Compound, Symmetry, Case, Functional, Remark, Result
tantalum mononitride, Fm-3m, "cleavage fracture on (100) planes, stepped cut, 3.11 × 6.22 Å cell", PBEsol on rescaled r2SCAN geometries, "not checked against measurements; may be of another magnetic state; in r2SCAN the structure is unstable, or nearly so, even before it's strained; may depend on the slab's thickness; the clean faces are a reconstruction, which may need heat to form; the slab has begun to turn into another phase", "Griffith work of fracture after relaxation (both fracture surfaces together, lowest-energy structure identified by r2SCAN) 2.39 J/m2"
titanium monosilicide, Pnma, "cleavage fracture on (001) planes, FeB prototype, lattice setting b < c < a, cleavage between planes spaced 1.28 Å, both surfaces ending in Ti", DFT (r2SCAN), not checked against measurements, ideal work of separation to form two surfaces relaxed with (1×1) periodicity 4.02 J/m2; unrelaxed cleavage energy (total for both faces) 4.40 J/m2; σ_max of the rigid traction–separation curve 33.1 GPa; separation δ at maximum traction 0.54 Å; unrelaxed cleavage energy per broken bond 0.81 eV
copper, Fm-3m, "(100) cleavage through a layer of substitutional Li on Cu sites, Li areal density 3.92 nm⁻², i.e. 1 per 4 in-plane primitive cells, uncharged cell, interlayer spacing 1.79 Å at the cut", RPBE on rescaled r2SCAN geometries, not checked against measurements, Griffith work of fracture after relaxation (both fracture surfaces together) 2.25 J/m2
indium(III) antimonide, F-43m, "cleavage fracture on (111) planes, stepped cut, 9.27 Å × 9.27 Å cell with a cell angle of 60°", HSE06 on r2SCAN geometries, not checked against measurements; may depend on the slab's thickness; may be of another magnetic state, "Griffith work of fracture after relaxation (both fracture surfaces together, lowest-energy structure identified by r2SCAN) 1.069 J/m2"
zirconium disilicide, Cmcm, "cleavage fracture on (100) planes, C49 phase with c < a < b, cleaved so that one atomic plane's atoms go partly to each side, leaving 1 Zr and 1 Si per cell on top of one surface and 1 Zr and 3 Si per cell on the other", PBEsol on rescaled r2SCAN geometries, not checked against measurements; may be of another magnetic state, ideal work of separation to form two surfaces relaxed with (1×1) periodicity 4.15 J/m2
CoAl, Pm-3m, "cleavage on the (211) plane, with a stepped cut in a cell of 4.88 × 7.98 Å", PBEsol on rescaled r2SCAN geometries, not checked against measurements, "Griffith work of fracture after relaxation (both fracture surfaces together, lowest-energy structure identified by r2SCAN) 5.62 J/m2"
IrAl, Pm-3m, "cleavage on the (111) plane, with a stepped cut in a cell of 4.23 × 7.33 Å", PBEsol on rescaled r2SCAN geometries, not checked against measurements; may be of another magnetic state, "Griffith work of fracture after relaxation (both fracture surfaces together, lowest-energy structure identified by r2SCAN) 5.07 J/m2"
PdSi, Pnma, "cleavage on the (100) plane, MnP-type structure, axes b < a < c, a corrugated cut whose sides interlock by 0.03 Å, with Pd outermost on both sides, reconstructed in a cell of 6.13 × 6.91 Å", DFT (r2SCAN), not checked against measurements, "Griffith work of fracture after relaxation (both fracture surfaces together, lowest-energy structure identified by r2SCAN) 3.00 J/m2"
moly disilicide, P6222, "cleavage fracture on (0001) planes, C40 phase, cleavage at an interlayer spacing of 2.19 Å, mixed Mo/Si termination on both faces", r2SCAN+rVV10 on r2SCAN geometries, "not checked against measurements; treated as a metal, though r2SCAN gives it a small gap", "ideal work of separation to form two surfaces relaxed with (1×1) periodicity 4.80 J/m2; unrelaxed cleavage energy (total for both faces) 5.19 J/m2; peak cohesive stress in unrelaxed cleavage, approximated by the stress at r2SCAN's peak-stress opening 36.7 GPa"
BeSe, F-43m, "cleavage on the (111) plane, cut between atomic planes 2.24 Å apart, with Be outermost on one side and Se on the other", PBEsol on rescaled r2SCAN geometries, not checked against measurements; may depend on the slab's thickness, ideal work of separation to form two surfaces relaxed with (1×1) periodicity 3.37 J/m2; unrelaxed cleavage energy (total for both faces) 3.63 J/m2
Ir, Fm-3m, "cleavage through a sheet of Be on Ir sites in the (111) plane, 3.91 Be per nm² or 1 per 4 primitive cells of the plane, neutral cell, cut between atomic planes 2.22 Å apart", DFT (r2SCAN), not checked against measurements, Griffith work of fracture after relaxation (both fracture surfaces together) 5.16 J/m2
magnesia, Fm-3m, "cleavage fracture on (210) planes, stepped cut, 4.20 × 9.38 Å cell", HSE06 on r2SCAN geometries, not checked against measurements, "Griffith work of fracture after relaxation (both fracture surfaces together, lowest-energy structure identified by r2SCAN) 2.96 J/m2"
ruthenium metal, P63/mmc, "(0001) cleavage through a layer of substitutional Ta on Ru sites, Ta areal density 5.26 nm⁻², i.e. 1 per 3 in-plane primitive cells, uncharged cell, interlayer spacing 2.13 Å at the cut", DFT (r2SCAN), not checked against measurements, Griffith work of fracture after relaxation (both fracture surfaces together) 5.49 J/m2
Ni2Al3, P-3m1, "cleavage fracture on (11-20) planes, Strukturbericht D5_13, fracture plane between atomic layers 2.00 Å apart, Ni+Al outermost on each half", PBEsol on rescaled r2SCAN geometries, not checked against measurements, "ideal work of separation to form two surfaces relaxed with (1×1) periodicity 3.79 J/m2; unrelaxed cleavage energy (total for both faces) 3.86 J/m2; peak cohesive stress in unrelaxed cleavage, approximated by the stress at r2SCAN's peak-stress opening 25.5 GPa"
C, Fd-3m, "cleavage on the (311) plane, cut between atomic planes 0.80 Å apart", HSE06 on r2SCAN geometries, not checked against measurements, ideal work of separation to form two surfaces relaxed with (1×1) periodicity 13.78 J/m2
RuTi, Pm-3m, "cleavage fracture on (100) planes, cleavage between adjacent Ti and Ru planes spaced 1.53 Å apart", RPBE on rescaled r2SCAN geometries, not checked against measurements, "ideal work of separation to form two surfaces relaxed with (1×1) periodicity 5.42 J/m2; unrelaxed cleavage energy (total for both faces) 6.01 J/m2; peak cohesive stress in unrelaxed cleavage, approximated by the stress at r2SCAN's peak-stress opening 37.1 GPa"
lead(II) telluride, Fm-3m, "cleavage fracture on (110) planes, lead and tellurium in the top layer of each fracture surface, split between planes spaced 2.31 Å apart", DFT (r2SCAN), not checked against measurements; may depend on the slab's thickness, ideal work of separation to form two surfaces relaxed with (1×1) periodicity 0.727 J/m2
strontium titanium oxide, Pm-3m, "cleavage fracture on (110) planes, cubic perovskite phase, stepped separation surface modelled in a 5.52 Å × 7.81 Å cell", PBEsol on rescaled r2SCAN geometries, "not checked against measurements; in r2SCAN the structure is unstable, or nearly so, even before it's strained; may depend on the slab's thickness", "Griffith work of fracture after relaxation (both fracture surfaces together, lowest-energy structure identified by r2SCAN) 2.26 J/m2"
elemental phosphorus, Cmce, "cleavage fracture on (001) planes, black-phosphorus-type structure, axes a < c < b, with a stepped cut in a cell of 3.30 × 10.68 Å", optB88-vdW on rescaled r2SCAN+rVV10 geometries, not checked against measurements, "relaxed work of separation (both faces together, for the lowest structure found in r2SCAN+rVV10) 0.951 J/m²"
germanium, Fd-3m, "cleavage fracture on (100) planes, cleaved between layers 1.42 Å apart, reconstructed surface cell 8.03 × 8.03 Å", DFT (r2SCAN), not checked against measurements, "Griffith work of fracture after relaxation (both fracture surfaces together, lowest-energy structure identified by r2SCAN) 2.12 J/m2"
aluminium antimonide, F-43m, "cleavage fracture on (111) planes, stepped cut, 8.73 Å × 8.73 Å cell with a cell angle of 60°", HSE06 on r2SCAN geometries, "not checked against measurements; the clean faces are a reconstruction, which may need heat to form; may depend on the slab's thickness; may be of another magnetic state", "Griffith work of fracture after relaxation (both fracture surfaces together, lowest-energy structure identified by r2SCAN) 1.507 J/m2"